Calculated properties

We ran r²SCAN on CaPtV$_2$O$_8$ [P$\bar{3}$m1] and found that its average Bader volume of Ca is 12.6 Å3, its average Bader volume of Pt is 12.5 Å3, its average Bader volume of V is 7.7 Å3 and its average Bader volume of O is 15.6 Å3.